First-principles data

Task: estimate the r²SCAN ΔSCF on r²SCAN+rVV10 geometries result for a surface O atom (bonded to H and Si, and to Hf of the adsorbate; level with the adsorbate-free surface's top heavy atom) beside the adsorbed product of the step Hf-O-H* + SiH(NMe2)3 → Hf-O-SiH(NMe2)2* + HNMe2 (earlier: HfCl4 binds at O-H and loses Cl as HCl, then H2O replaces the grafted group's Cl with OH, releasing HCl (three times)) on α-cristobalite SiO2(101) surface with 4.9 single silanol groups per nm² (coverage 0.61 per nm²) (remark: its lab check passed, but had no case like this; the product may have lower forms).
Answer: O 1s core-electron binding energy (CEBE) from the adsorbate-free substrate's vacuum level on a scale anchored to one measured line 539.50 eV, O 1s core-level shift with respect to the substrate line 1.53 eV, initial-state contribution to the O 1s core-level shift relative to the substrate peak 1.36 eV and final-state contribution to the O 1s core-level shift relative to the substrate peak 0.17 eV